Calculated properties

According to r2SCAN+rVV10, interstitial Mn in Bi3SbTe6 [R-3m] (an ordered alloy) has a nearest-neighbour distance dNN of Mn (neighbour: Te), charge +2 of 2.87 Å.